Computed values

1. CrVO4-type TlPO$_{4}$: PBE bulk modulus 64 GPa
2. Ba4Sb2O (I4mm): HSE06 calculated minimum direct band gap 1.17 eV